formula, symmetry, case, theory, result
Sr₆ZrO₈, #225, -, r2SCAN, isotropic aggregate V_P 6.031 km s⁻¹; isotropic aggregate V_S 3.532 km s⁻¹; Debye temperature from elastic constants 449.1 K
Ca₂PtGe₃, #191, "La_{Ca} (next to 8 Ge and 4 Pt), 1 of 8 replaced", PBEsol, N(E) within ~0.4 eV of E_F 0.288 states/eV per atom
Cu₂CrSe₄, #121, -, r²SCAN+rVV10, mean atomic volume 21.8 Å3/atom
PdSe₆I₂, #2, "2D slab, 4-layer stack", HSE06+D3, average nearest-neighbor distance 2.412 angstrom; thickness t measured between outermost atomic centres 24.30 angstrom; mean interlayer spacing ⟨d⟩ 6.721 angstrom